First-principles data

1. HfTiMoZn (F-43m): DFT-PBEsol density of states within about 0.2 eV of the Fermi level 0.955 states/eV per atom, mean Fermi velocity 3.087 10⁵ m/s, shear modulus (Hill average) 37.90 GPa, Young's modulus (Hill average) 105.0 GPa, elastic constant C11 187.4 GPa, elastic constant C12 135.9 GPa
2. Ba2Sr3Pd (Immm), -1.6% biaxial strain in the (001) plane: DFT-HSE06 density of states within about 0.2 eV of the Fermi level 0.768 states/eV per atom, energy relative to the unstrained cell 2.610 meV/atom, mean in-plane stress, positive in tension -0.514 GPa
3. CrSnO2 (P63/mmc, No. 194), -0.75% biaxial strain in the (11-20) plane: optB88-vdW+U density of states within about 0.2 eV of the Fermi level 0.103 states/eV per atom, spin polarisation near the Fermi level 1.21 %, largest spin moment on one atom 3.027 μB
4. LaAu2Zn3 (P6/mmm, No. 191): r2SCAN+SOC density of states within about 0.2 eV of the Fermi level 0.540 states/eV per atom